First-principles data

| Crystal | Space group | Case | Functional | Remark | Result |
|---|---|---|---|---|---|
| chlorine at the Σ3 (112)[1-10] symmetric tilt grain boundary in fcc copper | - | A = 0.63 nm² per solute | GGA-PBEsol | only its sign in r2SCAN was checked against measurements | Rice-Wang change in the work of separation per solute atom (negative if embrittling) (solute left where the cleavage finds it) -2.76 eV |
| vacancy-compensated Zn-doped ZrO2 (monoclinic, P21/c) with 3.12% Zn on cation sites and 1.56% vacancies on O sites | - | epitaxially strained to the (111) plane of the polar phase at +2% biaxial strain, in its own lowest-energy orientation, single Zr31ZnO63 SQS | r²SCAN+rVV10 | - | mean Born effective charge of Zn 2.50 e; mean Born effective charge of Zr 5.29 e; mean Born effective charge of O -2.64 e |
| amorphous Si3N4 with 4.3 NH2 and 4.3 NH per nm², carrying the product of N-H* + Ru(EtCp)(dmpd) → N-Ru(EtCp)* + Hdmpd | - | reaction Ru(EtCp)* + H2 → RuH* + EtCpH, cell footprint 1.16 nm² | rev-vdW-DF2//r²SCAN+rVV10 | not checked against measurements; its edge-sharing tetrahedra may be unusually reactive; one patch of a glass that a learned potential made; the precursor's own reaction is doubtful; the reference surface relaxed to a lower form; the slab has a lower form; the surface rearranged as it relaxed | reaction energy (from the separated reactants to the adsorbed products) 0.50 eV; reaction energy (from the separated reactants to the separated products) 3.01 eV; desorption energy of the gaseous product 2.51 eV |
| H_i in a-In-Ga-Zn-O (In:Ga:Zn = 4:1:1) | - | averaged over sites | HSE06 (relaxed in HSE06) + transition-state theory with r²SCAN prefactors | a learned potential made the glass; not checked against measurements; only 5 of 28 sites gave a value; in r2SCAN it would probably ionise first at most sites; a larger cell would probably lower r2SCAN's barrier at most sites | log10 of the lowest-barrier hop's rate per second (charge -1, from H on metal to a hydroxyl, at 100 °C) -2.0; log10 of the lowest-barrier hop's rate per second (charge -1, from H on metal to a hydroxyl, at 250 °C) 2.4; log10 of the lowest-barrier hop's rate per second (charge -1, from H on metal to a hydroxyl, at 400 °C) 4.9 |
| 4H-NdScO3 | - | fully optimized at 0 GPa | GGA-PBEsol | not checked against measurements; the 4H hexagonal cell's phonons weren't tested | energy relative to the perovskite phase 590.2 meV per formula unit |
| OH-terminated amorphous Al2O3 (7.2 OH nm⁻²) | - | reaction [C4H12NSi]* + Mo(cht)(CO)3 → [C4H12NSi]Mo(cht)(CO)2* + CO (Mo(cht)(CO)3 = tricarbonyl(cycloheptatriene)molybdenum) at a full inhibitor layer of bis(dimethylamino)dimethylsilane (bound by SiMe2(NMe2)2 + H* → SiC4H12N* + C2H7N; 1.8 per nm²), less one molecule per cell,, cell footprint 1.11 nm² | optB88-vdW//r²SCAN+rVV10 | not checked against measurements; from a constrained structure, not a true saddle; one patch of a glass that a learned potential made; the constraint may raise the top; the slab has a lower form | transition-state energy (relative to the separated reactants) 0.58 eV; activation barrier (from the adsorbed state) 1.86 eV |
| Si_3≡Si• centre near the interface of SiO2 on Si0.75Ge0.25(001) strained to Si | - | 0.8 Å into the Si0.75Ge0.25 from interface 2, total charge -1, reaction: Si-H → H in one of that atom's back bonds | r²SCAN + transition-state theory with a kT/h prefactor | one path at one site in one model; a carrier stays in the bands, so the reacting atoms have another charge; the same calculation in HSE06 missed its lab check | log10 of the zero-point-corrected forward rate per second (at 125 °C) -7.9; log10 of the zero-point-corrected forward rate per second (at 400 °C) 0.9; log10 of the zero-point-corrected reverse rate per second (at 125 °C) 9.9; log10 of the zero-point-corrected reverse rate per second (at 400 °C) 11.4 |
| amorphous InGaZnO4 cooled from the melt at 3 K/ps | - | O atom (neighbours Ga at 1.80 Å (which has 4 O), Ga at 1.85 Å (4 O), In at 2.16 Å (6 O); 3.65 Å from the defect) at an O vacancy holding one H (charge +1; as H on metal; the missing O was bonded to 1 In, 1 Ga and 2 Zn; nearest metals Zn at 1.8 Å, In at 2.2 Å, Zn at 2.3 Å, Zn at 3.0 Å and Ga at 3.1 Å) | HSE06 ΔSCF on r²SCAN geometries | not checked against measurements; a learned potential made the glass; without the cell's charged background, about 0.2 eV higher per unit of positive charge | core-level O 1s binding-energy shift (relative to its element's mean in the defect-free film) 0.03 eV |
| α-cristobalite SiO2(101) terminated by 4.9 non-geminal single silanol groups per nm² | - | reaction Y-O-H* + Hf(NMe2)4 → Y-O-Hf(NMe2)3* + HNMe2 (next cycle's ligand exchange; following O-H* + YCp3 → O-Y(C5H5)2* + CpH and then O-Y(C5H5)2* + H2O → O-Y(C5H5)(OH)* + CpH and then O-Y(C5H5)(OH)* + H2O → O-Y(OH)2* + CpH; the grafted Y is bonded to three O and one OH of the surface), cell cross-section 1.63 nm² parallel to the surface | rev-vdW-DF2//r²SCAN+rVV10 | not checked against measurements; a surface group had already gained or lost an atom, unlike in the equation; includes a rearrangement after desorption; other bonds change too; the reference surface relaxed to a lower form; the starting fragment isn't quite the equation's | desorption energy of the gaseous product -0.57 eV |
| Pca2₁ ZrO2 with Si on 12.5% of cation sites, the dopants filling neighbouring cation planes one after another along a | - | no applied stress or strain, modeled with a Zr28Si4O64 cell | HSE06 | not checked against measurements | mean optical permittivity 4.55 |
| Lu-doped wurtzite AlN with Lu on 25% of cation sites | - | 0 GPa, one Al36Lu12N48 quasirandom supercell, spatially uniform +P to −P switching through P6_3/mmc | GGA-PBEsol | not checked against measurements | switching barrier 152.4 meV per formula unit; energy of the reversed state relative to the start, with the dopants left in place 6.9 meV per formula unit; spontaneous polarization (half the charge switched along c) 114.1 μC/cm² |
| the 180° domain wall on (010) in polar orthorhombic (Pca21) HfO2 | - | with the tetragonal pattern reversed and the polar layers in register, which is locally Pbca, at -1% biaxial strain across the polar axis | r²SCAN+rVV10 | not checked against measurements | wall energy -58.6 mJ/m²; barrier for the whole wall to move one step (with oxygen staying in its cation tetrahedron) 563.0 mJ/m²; field that removes the barrier for the whole wall to move at 0 K (with oxygen staying in its cation tetrahedron) 34 MV/cm; change in polarization across the wall (with oxygen staying in its cation tetrahedron) 114.3 μC/cm²; expansion across the wall -3 pm |
| the reaction Ru(CH2CHCHCH2)(PhEt)(g) → Ru(s) + PhEt(g) + CH2CHCHCH2(g) | - | PhEt: ethylbenzene | rev-vdW-DF2 | this method missed its lab check, putting depositions too far uphill | electronic reaction energy -0.81 eV; reaction free energy with each gas at 1 bar (200 °C) -1.78 eV; reaction free energy with each gas at 1 bar (300 °C) -1.97 eV; reaction free energy with each gas at 1 bar (400 °C) -2.16 eV |
| gas-phase reaction MoF3 → MoF2 + F | - | - | a collision-limit estimate on ωB97M(2)//PBE0-D3(BJ) | not checked against measurements | log10 of an upper bound on the high-pressure rate constant in s⁻¹ (200 °C) -41.0; log10 of an upper bound on the high-pressure rate constant in s⁻¹ (300 °C) -30.9; log10 of an upper bound on the high-pressure rate constant in s⁻¹ (400 °C) -23.8 |
| gaseous ZrF4(CO) | - | name: carbonyltetrafluorozirconium | PBE0-D3(BJ)//ωB97X-D3(BJ) | not checked against measurements | vertical ionization energy 13.61 eV; adiabatic electron affinity 1.28 eV; anion vertical detachment energy 2.56 eV |
| isolated system of one neutral silicon atom and one neutral zirconium atom | - | lowest-lying state found, central collision (b = 0), energy in the centre-of-mass frame | scalar-relativistic CCSD(T) | not checked against measurements | distance of closest approach (at 1 eV) 1.798 Å; distance of closest approach (at 3 eV) 1.710 Å; distance of closest approach (at 10 eV) 1.528 Å; distance of closest approach (at 30 eV) 1.298 Å; distance of closest approach (at 100 eV) 1.024 Å; distance of closest approach (at 300 eV) 0.755 Å |
| [VO2(C4H4O6)(H2O)]⁻(aq) | - | trigonal bipyramidal, singlet, ligand bound by 1 alcohol O and 1 carboxyl O, protonated at alcohol O and carboxyl O; ligand, in any protonation state: L-tartrate | ωB97M-V/SMD//B3LYP-D4 with 12 explicit outer waters | - | total intrinsic atomic orbital charge on the outer waters -0.01 e |
| LiTaO3 | R3c | LiNbO3 structure, (10-10) biaxial tension, equal in-plane strains, zero out-of-plane normal stress | GGA-PBEsol | not checked against measurements; in r2SCAN an instability sets in before the peak | ideal biaxial strength (first peak of the true stress) 12.9 GPa; engineering biaxial strain at the peak stress 8 % |
| bare monoclinic-phase ZrO2 (-111) substrate | - | F atom (bonded to Zr of the surface) of reacted WF6 (split into F5W (on O and Zr) and F (on Zr)), coverage 0.75 × 10¹⁴ cm⁻² | PBEsol ΔSCF on r²SCAN+rVV10 geometries | its lab check passed, but had no case like this; other products may be lower | core-level F 1s binding energy (from the vacuum level of the adsorbate-free surface, calibrated to one measured line) 688.61 eV |
| HfO2 on In-terminated InP(001) | - | mean line of the regular In atoms inside the InP in a stack | PBEsol ΔSCF on HSE06 geometries | one small model of the interface | difference of the In 3d binding energy from that of gaseous InCl3 (the solid's counted from the valence band maximum of InP, and the gas's from the vacuum level) -9.24 eV |
| one bismuth atom on an unsupported, defect-free monolayer of 1T-HfSe2 | - | adsorbed state, relaxed | r²SCAN+rVV10 | this method missed its lab check | distance from the sheet's mid-plane 4.16 Å |
| vacuum-separated Hf0.5Zr0.5O2 (101) slab containing 6 cation planes and constructed from the non-centrosymmetric orthorhombic structure (space group Pca2_1) | - | P_s along c, interleaved Hf and Zr atomic layers, nothing adsorbed | LDA on r²SCAN+rVV10 geometries | not checked against measurements; includes the effect of the field from its faces' net charge | excess energy per surface area (mean of both faces, relative to the crystal) 2.099 J/m²; energy relative to the bulk monoclinic (P21/c) phase 847.0 meV per cation |
| V_OH defect (one H inside an O vacancy) in a-In-Ga-Zn-O with In:Ga:Zn = 1:3:2 | - | q = +1, H–Zn = 1.66 Å, H–In = 2.07 Å, nearest O at 2.76 Å from H | r²SCAN | a learned potential made the glass; this method's wavenumbers just missed their lab check | highest harmonic wavenumber of H 1411 cm-1; Bader charge of H -0.44 e |
| indium zinc oxide (amorphous, 1 In per 3 Zn) | - | H atom (neighbours Zn at 1.74 Å (which has 3 O), Zn at 1.85 Å (4 O), In at 2.13 Å (6 O); nearest O at 2.18 and 2.34 Å) with the most spin in its sphere at interstitial H (charge 0; as H on metal; nearest metals Zn at 1.7 Å, Zn at 1.9 Å, In at 2.1 Å, In at 2.7 Å and Zn at 3.1 Å) | r²SCAN | a learned potential made the glass; the structure isn't a minimum in HSE06; this form is never the stable one in HSE06 | isotropic ¹H hyperfine coupling 662 MHz; principal ¹H hyperfine value (smallest in size) 658 MHz; principal ¹H hyperfine value (middle in size) 663 MHz; principal ¹H hyperfine value (largest in size) 664 MHz |
| gas-phase reaction Li(OiPr) → LiH + Me2CO | - | - | CCSD(T)//PBE0-D3(BJ) | not checked against measurements | reaction enthalpy at 298 K 199.0 kJ/mol |
| clean (110) face of GaAs | - | reaction Mg(C5H5)2(g) → MgC5H5* + C5H5* (dissociative adsorption; MgC5H5 goes to the As atom and C5H5 to the Ga atom) at two bonded surface atoms (bare Ga and bare As), cell cross-section 1.35 nm² parallel to the surface | r²SCAN+rVV10 | the saddle covers only part of the step | zero-point correction to the activation barrier (from the adsorbed state) -0.02 eV; zero-point correction to the transition-state energy (relative to the separated reactants) -0.01 eV |
| diamond cubic Si | - | H_i-Fe_i pair, charge +1, spin 1, about Cs symmetry, nucleus: Si with 4 Si at 2.34 to 2.36 Å and 1 H at 2.41 Å, 4.63 Å from the atom with the most spin | PBEsol on HSE06 geometries | the isotropic part lacks core polarization | isotropic ²⁹Si hyperfine coupling a 6.70 MHz; axial ²⁹Si hyperfine coupling b (A∥ = a + 2b) 0.04 MHz |
| gaseous LaCl3(NH3)⁺ | - | doublet, cation of: amminetrichlorolanthanum | ωB97X-D3(BJ) | - | zero-point energy 1.115 eV; lowest harmonic wavenumber 16 cm-1; highest harmonic wavenumber 3558 cm-1 |
| CH3C(C)CH3 adsorbed on Mo(110) | - | - | rev-vdW-DF2 | this method missed its lab check | formation energy (against CH4(g) and H2(g)) 2.27 eV |
| Mo2N | I41/amd | free-standing 0.43 nm thick (100) film, 2 atomic layers, 300 K, current along [010] | PBEsol + non-self-consistent spin-orbit coupling on rescaled r²SCAN geometries | not checked against measurements | ballistic conductance per width 6.16 G₀/nm; ballistic conductance per cross-sectional area 1.13 ×10¹⁵ S/m²; ratio to the bulk's ballistic conductance per area 1.20; ratio to the bulk's conductivity (at the same constant relaxation time) 1.02 |
| the aqueous cleavage of the Si-H bond of SiH-H on an edge of a ten-atom cage cut from silicon and capped with H, as on a (100) face (a cluster model of silicon) by OH⁻ | - | 3 further explicit waters, etchant at 1 mol/L, associative path | ωB97M-V/C-PCM//B3LYP-D4 | this method missed its lab check; in ωB97M-V/SMD it lies below a neighboring minimum, so is no barrier from that side | Gibbs energy of the third transition state relative to the separated reactants (H transfer, 25 °C) 49.0 kJ/mol |
| isolated system of one neutral bromine atom and one neutral hafnium atom | - | zero of energy at infinitely separated atoms, lowest electronic state obtained | scalar-relativistic LDA | not checked against measurements; lacks spin-orbit coupling, which matters here | interaction energy (1.1 Å apart) 126.7 eV; interaction energy (1.2 Å apart) 82.19 eV; interaction energy (1.3 Å apart) 53.30 eV; interaction energy (1.4 Å apart) 33.42 eV; interaction energy (1.5 Å apart) 20.19 eV; interaction energy (1.6 Å apart) 11.27 eV |